wolframite-type scandium tantalate(001) surface, slab thickness = 5.2 Å by PBEsol (remark: doubtful: it includes the strain energy of another functional's geometry) => surface energy 1.4 J/m²
AlN (aluminum nitride) in Fm-3m, (001) facet, slab thickness = 18.2 Å by HSE06@PBE => calculated band gap 4.4 eV; vs measured: bulk AlN (wurtzite, P63mc): band gap 6.2 eV (300 K, direct)
MgO (magnesium oxide), slab cut parallel to the (110) plane, around 10 Å in thickness by PBE => ionization energy 4.6 eV
HfZr2Ti3N6 in C2/m, (100) surface, 4.7 Å film by r2SCAN => mean distance to the nearest neighbour 2.095 Å, distance between the film's outermost nuclei 3.142 Å, shortest distance between two atoms 1.983 Å